Computed values

Within rev-vdW-DF2, an ordered monolayer of the thiol C11H24S (R-SH → RS* + H*, R = undecyl, H* on a surface anion) on pristine m-HfO$_2$(001) (3.79 molecules per nm², 1 per cell) is found to have a number of gauche defects in the tails of 0 per cell, an avg. no. of bonds to substrate of 2 per molecule and a mean bonding distance between sulfur in the molecule and hafnium in the surface of 2.79 Å.

Within rev-vdW-DF2, an ordered monolayer of the carboxylic acid C9H18O2 (R-COOH → RCOO* + ½ H2, R = octyl) on bare W(110) (4.72 molecules per nm², 1 per cell) is found to have a number of gauche defects in the tails of 0 per cell, an avg. no. of bonds to substrate of 2 per molecule and a mean bonding distance between oxygen in the molecule and tungsten in the surface of 2.11 Å.

Within rev-vdW-DF2, an ordered monolayer of the phosphonic acid C11H25O3P (R-PO(OH)2 → RPO3H* + H*, R = undecyl, H* on a surface anion) on alpha-phase Al$_2$O$_3$ with a clean exposed (0001) plane (5.11 molecules per nm², 1 per cell) (remark: protons moved, so the layer isn't quite the equation's product; includes a rearrangement of the surface) is found to have a number of gauche defects in the tails of 0 per cell, an avg. no. of bonds to substrate of 3 per molecule and a mean bonding distance between oxygen in the molecule and aluminum in the surface of 1.84 Å.

An ordered monolayer of the thiol C4H10S (R-SH → RS* + ½ H2, R = butyl) on (100) face of bare copper (4.51 molecules per nm², 2 per cell) was studied in rev-vdW-DF2 (remark: without the metal adatoms that real thiolates bind), where its number of gauche defects in the tails equals 0 per cell, its avg. no. of bonds to substrate equals 3 per molecule and its mean bonding distance between sulfur in the molecule and copper in the surface equals 2.31 Å.

An ordered monolayer of the amine C12H27N (R-NH2 → RNH2*, R = dodecyl) on bare Ru(0001) (5.29 molecules per nm², 1 per cell) was studied in rev-vdW-DF2, where its number of gauche defects in the tails equals 0 per cell, its avg. no. of bonds to substrate equals 1 per molecule and its N(molecule)–Ru(surface) bond length equals 2.22 Å.

Within rev-vdW-DF2, an ordered monolayer of the alcohol C18H38O (R-OH → RO* + ½ H2, R = octadecyl) on (110) face of bare molybdenum (4.77 molecules per nm², 1 per cell) is found to have a number of gauche defects in the tails of 0 per cell, an avg. no. of bonds to substrate of 3 per molecule and a mean bonding distance between oxygen in the molecule and molybdenum in the surface of 2.21 Å.